First-principles data

DD-RSH-CAM gives interstitial Ag in MgO in Fm-3m (remark: a lower state may be missing; less sure for a partly filled d or f shell; the host's gap may be too wide; this method missed its lab check) a (+2/+1) level relative to the valence band maximum of 1.99 eV, a (+2/+1) level's depth below the conduction band minimum of 6.54 eV, a (+1/0) level relative to the valence band maximum of 7.10 eV, a (+1/0) level's depth below the conduction band minimum of 1.43 eV, a (0/−1) level relative to the valence band maximum of 7.75 eV and a (0/−1) level's depth below the conduction band minimum of 0.77 eV.